Simulation summary

| compound | symmetry | system | functional | result |
|---|---|---|---|---|
| cubic intermetallic MnAu2Ga | Fm-3m | -1.2% uniaxial strain parallel to [110] | HISS | density of states within about 0.2 eV of the Fermi level 0.246 states/eV per atom; spin polarisation near the Fermi level -15.07 %; largest spin moment on one atom 4.569 μB |
| hexagonal MoP | - | +3% (11-20) biaxial strain | rSCAN | density of states within about 0.2 eV of the Fermi level 0.397 states/eV per atom; mean Fermi velocity 6.131 10⁵ m/s |